Calculated properties

| Compound | Space group | System | Method | Result |
|---|---|---|---|---|
| Sc4BBrCl4 | C2/m, no. 12 | neutral B interstitial, supercell size: 30 atoms | HSE12s | DOS near E_F (about ±0.4 eV) 0.228 states/eV per atom |
| SnGaAg14 | Amm2, no. 38 | - | vdW-DF-cx | DOS near E_F (about ±0.4 eV) 0.281 states/eV per atom |
| Al3Mn | I4/mmm, no. 139 | Pb on the Al site (site 1 of 2), 1 of 27 replaced | HSE06 | DOS near E_F (about ±0.4 eV) 0.338 states/eV per atom; spin polarization around the Fermi energy -1.34 %; total spin magnetic moment of the cell 27.84 μ_B; maximum site-projected spin moment 3.619 μ_B |
| In3Pt2La3 | P-62m, no. 189 | Ca on the La site, 1 of 9 replaced | r2SCAN | DOS near E_F (about ±0.4 eV) 0.582 states/eV per atom |
| Nb2Ta4HfC7 | P-1, no. 2 | neutral H interstitial, supercell size: 28 atoms | HSE06 | DOS near E_F (about ±0.4 eV) 0.223 states/eV per atom |
| PdTa2Se6 | C2/m, no. 12 | S on the Se site (site 2 of 3), 1 of 18 replaced | r²SCAN+rVV10 | DOS near E_F (about ±0.4 eV) 0.150 states/eV per atom |
| Nb2HfTi2C5 | R3m, no. 160 | neutral Hf-site vacancy, supercell size: 40 atoms | r2SCAN | DOS near E_F (about ±0.4 eV) 0.263 states/eV per atom |
| MoVNbSi | Ama2, no. 40 | - | HSE06 | DOS near E_F (about ±0.4 eV) 0.450 states/eV per atom; G_H 120.5 GPa; VRH Young's modulus 307.0 GPa; maximum phonon frequency at Γ (simulation cell) 338.0 cm⁻¹; Poisson's ratio (Hill) 0.274; longitudinal acoustic velocity (polycrystalline average) 7.091 km/s |